Simulation summary

Compound & Space group & Case & Method & Remark & Result \\
\hline
orthorhombic CrV$_3$B$_2$ & Fmm2, No. 42 & - & RPA@r²SCAN & doubtful: the cell and its end members may not have kept one structure & energy of mixing from Cr2B and V2B in the I4/mcm structure -3.044 meV/atom \\
monoclinic AuNi$_4$ & C2/m, No. 12 & on the lattice of Pt4Au & HSE06 hybrid DFT & - & net moment 0.79 μB/atom \\
monoclinic Pt$_3$BiIn$_6$ & Cm, No. 8 & - & r2SCAN meta-GGA & - & volume 24.1 Å³/atom \\
monoclinic Li6YLuAs4 & C2/m & +2% equibiaxial strain in (100) & r2SCAN meta-GGA & without LO-TO splitting & top optical phonon 445 cm-1 \\
monoclinic Zn$_6$Te$_5$S & Cm, No. 8 & +1% biaxial strain in the (001) plane & TASK & - & calculated band gap 1.77 eV \\
monoclinic Sb$_3$AlNAs$_3$ & Cm, No. 8 & -1.5% biaxial strain in the (001) plane & DFT (PBEsol) & - & energy relative to the unstrained cell 2.715 meV/atom; mean in-plane stress, positive in tension -1.190 GPa \\
MoRu3 & I4/mmm & - & optB86b-vdW & - & volume 14.1 Å³/atom \\
cubic AlCuCo$_2$ & Fm$\bar{3}$m, No. 225 & on the lattice of Rh2CuAl & HSEsol & - & calculated band gap 0.00 eV \\